1. tetragonal SrPd$_{2}$SnP [I4mm, No. 107]: TPSS density of states within about 0.2 eV of the Fermi level 0.447 states/eV per atom